DFT results

Cl-capped (001) face of silicon with 2×1 periodicity, band of the symmetric Si-Cl stretch of Cl bonded to Si (mixed with the Ge-Si stretch of Si bonded to three Cl and Ge; skeletal bend at Si bonded to three Cl and Ge; one mode per cell) at the reacting site after the step SiCl2(g) + Cl* → SiCl3* (at a surface Ge atom next to Si), 2.4 nm² per periodic cell by rev-vdW-DF2 (remark: the product may have lower forms) => harmonic wavenumber 490 cm-1
α-cristobalite SiO$_2$(101) surface with 4.9 single silanol groups per nm², band of the torsion of CH3 bonded to N (3 modes per cell) at the reacting site after the step O-H* + HfCp(NMe2)3 → O-Hf(C5H5)(NMe2)2* + HNMe2, 1.6 nm² per periodic cell by PBEsol (remark: such values missed their lab check in r2SCAN+rVV10; the product may have lower forms; less sure, as it couples to atoms that were held) => harmonic wavenumber (intensity-weighted mean) 308 cm-1